Simulation summary

Y$_2$ZrCu$_6$ (space group P6/mmm, #191) by MN15-L => density of states within about 0.2 eV of the Fermi level 0.717 states/eV per atom
C6H12Cl2HgN4Te3 (space group P-1) by HSE06+D3 => computed band gap 2.7 eV
Rb$_2$PbTe$_2$ (space group Ibam, #72), (001) in-plane biaxial strain of -0.75% by PBEsol (remark: doubtful) => hole mass (harmonic mean over directions) 1.584 m_e
Co$_4$PdAl$_5$ (space group P4/mmm, #123) by PBEsol+DMFT => largest lasting moment of a d shell in the paramagnet 0.153 μB, largest instantaneous moment of a d shell 1.321 μB, mass enhancement of the quasiparticles 1.313